Computed values

1. gaseous HfCl3(dmp), dmp: 3-dimethylaminopropyl: PBE0-D3(BJ) smallest Hf-Cl interatomic distance, central atom to ligand 2.344 Å, longest Hf–Cl distance from central atom to ligand 2.363 Å, R(Hf-C), central atom-ligand 2.215 Å, R(Hf-N), central atom-ligand 2.420 Å, IAO atomic charge at the Hf centre 1.28 e, q_Bader(Hf), central atom 2.41 e